compound; system; functional; remark; result
otherwise H-covered Si(110); band of the Si-H stretch of SiH bonded to two Cl and Si (one mode per cell) at the reacting site after the step SiH2Cl2(g) → SiHCl2* + H* (at two bonded surface atoms (bare Si and bare Si)), 1.3 nm² cell; rev-vdW-DF2; the product may have lower forms; avg. bond length (stretching bonds) 1.487 Å
amorphous SiO2 with 4.1 OH per nm²; band of the symmetric C-H stretch of CH3 bonded to C (3 modes per cell) at the reacting site before the step O-H* + O-Hf(NEtMe)3* → (O)2Hf(NEtMe)2* + HNEtMe (earlier: Hf(NEtMe)4 binds at O-H and loses NEtMe as HNEtMe), 1.5 nm² cell; rev-vdW-DF2; one small patch, and a learned potential made the glass; avg. bond length (stretching bonds) 1.103 Å
hydroxylated monoclinic HfO2(-111), with 2.3 terminal OH and 2.3 bridging OH per nm²; "band of the Hf-O stretch of OH bonded to Hf (mixed with the torsion of OH bonded to Hf; 2 modes per cell) at the reacting site before the step O-H* + HfI4 → O-HfI3* + HI, 1.3 nm² cell"; r2SCAN+rVV10; -; "avg. bond length (stretching bonds) 2.037 Å; Cartesian interatomic force constant along the bond 12.6 eV/Å²"
β-Si3N4(0001) with 6.0 NH2 and 6.0 NH per nm²; band of the symmetric N-H stretch of weakly hydrogen-bonded NH2 bonded to Hf and Si (one mode per cell) at the reacting site after the step N-HfCl3* + NH3 → N-HfCl2(NH2)* + HCl (earlier: HfCl4 binds at N-H and loses Cl as HCl), 1.5 nm² cell; r2SCAN+rVV10; the product may have lower forms; "avg. bond length (stretching bonds) 1.012 Å; Cartesian interatomic force constant along the bond 41.3 eV/Å²; d(H···N) 2.37 Å"